Simulation summary

We ran r²SCAN on Mn3PtN in P-4m2 (remark: doubtful: the cell isn't fully relaxed) and found that its density of states within about 0.4 eV of the Fermi level is 0.422 states/eV per atom, its spin polarisation near the Fermi level is 0.09 % and its largest spin moment on one atom is 3.463 μB.
We ran AM05 on a slab cut parallel to the (001) plane of Ti5MoMn6 (about 12 Å thick ({110} on the underlying cubic axes)) and found that its density of states within about 0.2 eV of the Fermi level is 1.082 states/eV per atom, its spin polarisation near the Fermi level is -15.15 % and its largest spin moment on one atom is 1.536 μB.
We ran SevenNet-l3i5 (machine-learned potential) on VCo3Ni3 in P63/m and found that its bulk modulus is 196 GPa.
When an aluminum-on-nickel substitution (Al_Ni) in LaNiO2 in P4/mmm (1 in 8) is calculated with r2SCAN+rVV10, the density of states within about 0.4 eV of the Fermi level is 0.095 states/eV per atom, the spin polarisation near the Fermi level is -11.92 %, the net spin moment of the cell is 1.723 μB and the largest spin moment on one atom is 1.163 μB.
We ran GGA-PBEsol on an iridium-on-palladium substitution (Ir_Pd) (6-fold site) in MgPd3O6 in Cmmm (1 in 12) and found that its calculated gap between filled and empty levels is 0.059 eV.
When a (100)-oriented surface of CeRh2B2C in I4/mmm (3.8 Å film) is calculated with BEEF-vdW, the work function is 4.25 eV.
When a gallium-on-silicon substitution (Ga_Si) (3-fold site) in Hf3Cu4Si4 in C2/m (1 in 12) is calculated with SG4, the density of states within about 0.4 eV of the Fermi level is 0.381 states/eV per atom.
When a neutral Sn vacancy (next to 2 Ca, 2 Mg and 8 Sn) in CaMgSn6 in P4/mmm (32-atom cell, from the pure elements) is calculated with GGA-PBEsol, the formation energy is 0.66 eV.
We ran GGA-PBEsol on a (100)-oriented surface of La2TaN3O in Immm (4.0 Å film) and found that its surface energy is 1.01 J/m2.
We ran vdW-DF-cx on a neutral tin-on-indium antisite defect (Sn_In) in Ni3InSnSe2 in R-3m (28-atom cell, from the pure elements) (remark: doubtful: it includes the strain energy of another functional's geometry) and found that its formation energy is 0.09 eV.
We ran MS0 on a (010)-oriented surface of Ag2SnSe3 in Fdd2 (19.2 Å film) and found that its electron affinity is 5.01 eV.
When a two-dimensional crystal of PtSSe in R-3m (2 layers) is calculated with DFT-LDA, the calculated band gap is 1.15 eV.
We ran r²SCAN on a (101)-oriented surface of Ir4Cu in I4/m (9.6 Å film) and found that its work function is 4.86 eV.
We ran DFT-LDA on ZrMnZn2Cu2 in Imm2 and found that its bulk modulus is 150 GPa.
We ran r²SCAN on a (110)-oriented surface of Pd4AuCu in P4/mmm (11.7 Å film) and found that its work function is 5.14 eV.
We ran HSE on a niobium-on-tungsten substitution (Nb_W) in a sheet of WO2F2 (25% Nb) and found that its electron affinity is 8.44 eV.